Computed values

Co(SO₄)F (space group P-1) | r2SCAN+rVV10 | net magnetization: 0.00 μB per atom
Gd₂Sn₂O₇ (gadolinium stannate) (space group Fd-3m) | r2SCAN | net magnetization: 0.00 μB per atom
barium chromium oxide BaCr₂O₄ (space group Pmmn) | r2SCAN+U | net magnetization: 0.00 μB per atom
Li₂Ga₂GeS₆ (space group Fdd2) | r2SCAN | net magnetization: 0.00 μB per atom
dysprosium platinum oxide Dy₆Pt₂O (space group P2₁/c) | r2SCAN (remark: 4f moments left out; the magnetic order is undecided) | net magnetization: 0.06 μB per atom
inverse perovskite Ca₃SnO | r2SCAN | net magnetization: 0.00 μB per atom
barium cobalt oxide Ba₂CoO₄ (space group Pnma) | r2SCAN | net magnetization: 0.00 μB per atom
Mg-Co compound MgCo₂ (space group Fd-3m) | r2SCAN | net magnetization: 1.07 μB per atom
CoGa₂O₄ (cobalt gallate) (space group Fd-3m) | r2SCAN+U | net magnetization: 0.00 μB per atom
magnesium ruthenium oxide Mg₂Ru₃O₈ (space group C2/m) | r2SCAN | net magnetization: 0.00 μB per atom
Na₂SrAl₄Si₄O₁₆ (space group Iba2) | r2SCAN | net magnetization: 0.00 μB per atom
C₂F₄ (tetrafluoroethylene) (space group P2₁/c) | rev-vdW-DF2 | net magnetization: 0.00 μB per atom
MgCuAs (space group P4/nmm) | r2SCAN | net magnetization: 0.00 μB per atom
Al₂TeO₆ (space group P4₂/mnm) | HSE06 | net magnetization: 0.00 μB per atom
lanthanum gadolinium oxide LaGdO₂ (space group R-3m) | r2SCAN | net magnetization: 0.00 μB per atom
spinel Cu2GeO4 (space group I41/amd) | r2SCAN+U | net magnetization: 0.00 μB per atom
tantalum nitride Ta₄N₅ (space group I4/m) | r2SCAN | net magnetization: 0.00 μB per atom
Ba3GaO5 (space group I4/mcm) | r2SCAN | net magnetization: 0.11 μB per atom
Ca2MoO4 (space group Pbca) | r2SCAN+U | net magnetization: 0.00 μB per atom
NaV₃O₅(PO₄)₂ (space group Pna2₁) | r2SCAN+U | net magnetization: 0.00 μB per atom
potassium gallium oxide K₃GaO₃ (space group C2/m) | HSE06 | net magnetization: 0.00 μB per atom
Sc5ZrN6 (space group C2/m) | r2SCAN | net magnetization: 0.00 μB per atom
Hg₄Se₃S (space group P-43m) | r2SCANh | net magnetization: 0.00 μB per atom
Ni-Pd compound Ni₂Pd (space group Immm) | r2SCAN | net magnetization: 0.65 μB per atom